{"formula": "Cd2MgS3", "sg": "Cmc21, no. 36", "case": "at 300 K", "xc": "DFT-r2SCAN", "cubic forces at classical thermal displacements percent of harmonic": 24, "four phonon percent of heat carrying phonons scattering": 17, "tunnelling percent of conductivity": 1}
{"formula": "TaCu2AgS4", "sg": "P-42m, no. 111", "xc": "DFT-r2SCAN", "remark": "signs depend on the cell's orientation", "piezoelectric stress coefficient (e14) [C/m²]": -0.04, "piezoelectric stress coefficient (e36) [C/m²]": -0.09}